First-principles data

When rhombohedral KSbTe2 (#166) is calculated with r2SCAN+rVV10, the ρ is 4.93 g/cm³, the energy relative to competing phases is -12 meV/atom and the cohesive energy per atom is 2.79 eV/atom. When CsCuHfTe3 (Cmcm) is calculated with r2SCAN+rVV10, the ρ is 6.64 g/cm³, the energy relative to competing phases is -21 meV/atom and the cohesive energy per atom is 4.11 eV/atom. When orthorhombic Ni3BeSi2 (#19) is calculated with r2SCAN meta-GGA, the ρ is 6.46 g/cm³, the energy relative to competing phases is -17 meV/atom, the cohesive energy per atom is 5.04 eV/atom and the electronic density of states at the Fermi level N(EF) is 0.33 per eV per atom. When triclinic MnBeZn4In12Sn6Sb24 (#1) is calculated with r2SCAN+rVV10, the ρ is 5.65 g/cm³, the energy relative to competing phases is 19 meV/atom, the cohesive energy per atom is 2.91 eV/atom and the electronic density of states at the Fermi level N(EF) is 0.00 per eV per atom.